Computed values

| Compound | Symmetry | Case | Functional | Remark | Result |
|---|---|---|---|---|---|
| (10-10) face of AlN whose topmost Al atoms each carry one NH2 and whose topmost N atoms each carry one H | - | band of the symmetric N-H stretch of NH2 bonded to Al and Hf (one mode per cell) at the reacting site before the step N-H* + N-Hf(NH2)3* → (N)2Hf(NH2)2* + NH3 (earlier: HfCl4 binds at N-H and loses Cl as HCl, then NH3 replaces the grafted group's Cl with NH2, releasing HCl (three times)), computational cell 0.9 nm² in area | rev-vdW-DF2 | not checked against measurements | infrared intensity (per cell, field normal to the surface) 2.4 km/mol |
| fluorinated monoclinic HfO2(001), with 7.6 bridging F per nm² | - | O atom (bonded to H and C, and to Hf of the surface; donating an H bond to O) of intact adsorbed EtOH, coverage 0.95 per nm² | PBEsol ΔSCF on r2SCAN+rVV10 geometries | its lab check passed, but had no case like this; one of several forms of this termination; the surface is metastable, as it has a lower form | core-level O 1s binding energy (from the vacuum level of the adsorbate-free surface, calibrated to one measured line) 539.11 eV; core-level O 1s binding-energy shift (relative to the substrate's own line) 2.60 eV |
| the reaction Hf(CH3)(Cp)* → Hf(CH3)* + (Cp)* on Hf/N-terminated HfN(100) | - | - | r2SCAN+rVV10//rev-vdW-DF2 | the same calculation in rev-vdW-DF2 missed its lab check; DFT didn't follow the whole path | activation barrier from the adsorbed reactant 1.59 eV |
| Q³ α-cristobalite SiO2(101) surface (4.9 SiOH nm⁻²) | - | band of the symmetric C-H stretch of CH3 bonded to Si (3 modes per cell) at the reacting site before the step O-SiMe3* + MoO2Cl2 → O-MoO2Cl* + SiMe3Cl (earlier: SiMe3(NMe2) binds at O-H and loses NMe2 as HNMe2), computational cell 1.6 nm² in area | r2SCAN+rVV10 | such values missed their lab check in r2SCAN+rVV10 | harmonic wavenumber (intensity-weighted mean) 3008 cm-1; anharmonic wavenumber (Morse estimate) 2882 cm-1; harmonic wavenumber with D in place of H 2162 cm-1 |
| gas-phase dissociation BMe2(Me-amd)⁺ → BMe(Me-amd)⁺ + CH3 | - | Me-amd: N,N'-dimethylacetamidinato | ωB97M-V//ωB97X-D3(BJ) | not checked against measurements | dissociation energy at 0 K 0.77 eV |
| missing O atom near the interface of amorphous La2O3 with amorphous SiO2 | - | 5.9 Å into the amorphous SiO2 from interface 1, total charge 0, reaction: Si-Si + H2 → Si-H + H-Si | r2SCAN+rVV10 | one path at one site in one model; not checked against measurements | forward barrier 1.96 eV; reverse barrier 2.61 eV; reaction energy (final less initial state) -0.66 eV |
| W in place of one Al atom in the top plane of the Al-terminated NiAl(100) surface | - | - | rev-vdW-DF2 | this method missed its lab check on pure metals | segregation energy (from the like site 5.7 Å deep, negative if this site is favored) 0.22 eV |
| SiF2I2(ads) → SiFI2(ads) + F(ads) on NiSi(010) (Ni/Si termination, b < a < c) | - | - | harmonic transition-state theory on r2SCAN+rVV10//rev-vdW-DF2 | the same calculation in rev-vdW-DF2 missed its lab check on barriers; the path may rise further; only an estimate, as no saddle converged | log10 of the forward rate constant in s⁻¹ (200 °C) 10.7; log10 of the forward rate constant in s⁻¹ (300 °C) 10.9; log10 of the forward rate constant in s⁻¹ (400 °C) 11.1; log10 of the backward rate constant in s⁻¹ (300 °C, per site at unit coverages) -1.6; log10 of the reaction probability per collision from the gas (300 °C) -0.5 |
| gaseous InH2(OMe) | - | name: dihydrido(methoxo)indium | binary-encounter-Bethe (BEB) theory on G0W0 levels//ωB97X-D3(BJ) | not checked against measurements | total electron-impact ionization cross section at 10 eV 0.0125 Å²; total electron-impact ionization cross section at 12 eV 0.482 Å²; total electron-impact ionization cross section at 15 eV 1.54 Å²; total electron-impact ionization cross section at 20 eV 3.71 Å²; total electron-impact ionization cross section at 30 eV 6.73 Å²; total electron-impact ionization cross section at 50 eV 9.46 Å² |
| Nb | Im-3m | free-standing 2.05 nm diameter [100] nanowire, 60 atoms per repeat | r²SCAN | - | mean change in bond length on relaxing from the ideal cut -1.2 %; largest distance between nuclei across the wire 19.5 Å |
| beta-N4Si3 | - | O–P defect pair (O_{i}–P_{Si}), spin state with total moment 0 μB for defect charge +1 and 1 μB for defect charge 0, metastable form of the defect at charge +1 | r²SCAN | it has rearranged away from the named sites; the pair isn't bound at some charges; one vibration describes it poorly; one charge would lose its carrier to a band; such values missed their lab check | effective phonon energy (charge +1, along the +1/0 configuration coordinate) 75 meV; Huang Rhys factor (charge 0, from the geometry of charge +1) 97; effective phonon energy (charge 0, along the +1/0 configuration coordinate) 38 meV; emission width at 0 K (electron capture at charge +1) 0.88 eV |
| clean Ta(110) single-crystal surface | - | ordered monolayer of the carboxylic acid C19H38O2 (R-COOH → RCOO* + ½ H2, R = octadecyl), packing density 5.21 molecules/nm², 2 per supercell | BEEF-vdW on rev-vdW-DF2 geometries | this kind of calculation missed its lab check; such changes were mostly too negative; a carboxylate has bent over, and binds through its carbon too | change in work function on coating -1.27 eV |
| zinc-blende GeSi | - | substitutional Zn impurity at the Si site (Zn_{Si}), an ordered alloy, charge 0, spin 1, about C3v symmetry, nucleus: Si with 4 Ge at 2.37 to 2.41 Å, 2.37 Å from the atom with the most spin, mean of 3 alike | DD-PBE0 on HSE06 geometries | probably depends on the cell's size; the isotropic part lacks core polarization | isotropic ²⁹Si hyperfine coupling a 2.00 MHz; axial ²⁹Si hyperfine coupling b (A∥ = a + 2b) -0.61 MHz |
| amorphous indium-gallium oxide (1:2 In:Ga) | - | Ga atom (bonded to 5 O; 3.65 Å from the defect) at interstitial H (charge +1; as a hydroxyl; nearest metals Ga at 2.4 Å, In at 2.8 Å, Ga at 2.8 Å, In at 3.0 Å and Ga at 3.1 Å) | HSE06 on r2SCAN geometries | such values missed their lab check; a learned potential made the glass | quadrupole coupling C_Q of ⁷¹Ga 18.9 MHz |
| SnF4(001) facet | - | reaction Sn(CH3COO)* + F* + CH3COOH(g) → Sn(CH3COO)2* + HF(g) at a top Sn atom (originally bonded to 6 F), periodic surface cell, 1.65 nm² in area | RPBE//r2SCAN+rVV10 | not checked against measurements | reaction energy of the ligand's uptake 0.68 eV |
| solid C18H45B3N6 (SMILES CC(C)N(B1NB(N(C(C)C)C(C)C)NB(N(C(C)C)C(C)C)N1)C(C)C) | - | molecular crystal, space group Cc, 2 formula units per primitive cell | PBE0-D4//rev-vdW-DF2 | the same calculation in rev-vdW-DF2 missed its lab check on differences between like compounds; melting and decomposition are ignored | log10 of the vapor pressure in Pa (25 °C) -1.3; log10 of the vapor pressure in Pa (125 °C) 3.6; log10 of the vapor pressure in Pa (175 °C) 5.2; log10 of the vapor pressure in Pa (225 °C) 6.4; sublimation temperature at a vapor pressure of 1 Torr 362 K |